DFT results

Within r2SCAN+U, pyroxmangite (manganese(II) metasilicate) is found to have a density of 3.75 g/cm³ and an energy above competing phases of -5 meV/atom. In experiments on MnSiO3 (rhodonite, triclinic, P-1), the density is 3.72 g/cm³.